With PBEsol, we obtain for Ba2PbZr3O9 (P4/mmm) a lattice constant a of 4.168 Å, a lattice constant c of 12.50 Å, a density of 6.878 g/cm³, a mean distance to the nearest neighbour of 2.252 Å, a shortest distance from Zr to its first shell of neighbours of 2.060 Å and a longest distance from Zr to its first shell of neighbours of 2.097 Å.

Calculations on trigonal CaZn<sub>2</sub>As<sub>2</sub> (P-3m1, No. 164) with PBEsol yield a lattice constant a of 4.126 Å, a lattice constant c of 6.920 Å, a density of 5.220 g/cm³ and a mean distance to the nearest neighbour of 2.598 Å. Experimentally, CaZn2As2 (P-3m1) has a = 4.162, c = 7.01 Å (CaAl2Si2 type, X-ray diffraction) and a density of 5.06 g/cm³ (CaAl2Si2 type, X-ray density, X-ray diffraction).

With r2SCAN, we obtain for tetragonal Sr<sub>2</sub>RuTaO<sub>6</sub> (P4/mmm, No. 123) a lattice constant a of 4.004 Å, a lattice constant c of 7.981 Å, a density of 7.179 g/cm³, a mean distance to the nearest neighbour of 2.119 Å, a shortest distance from Sr to its first shell of neighbours of 2.671 Å and a longest distance from Sr to its first shell of neighbours of 2.991 Å.

Calculations on trigonal Mo3ReS5Se3 (P3m1, #156) (under uniaxial strain of +2% in the [1-100] direction) with PBE+D3(BJ) yield a lattice constant a of 3.255 Å, a lattice constant c of 24.36 Å, a density of 6.555 g/cm³, a mean distance to the nearest neighbour of 2.439 Å, a shortest distance from Mo to its first shell of neighbours of 2.405 Å and a longest distance from Mo to its first shell of neighbours of 2.538 Å.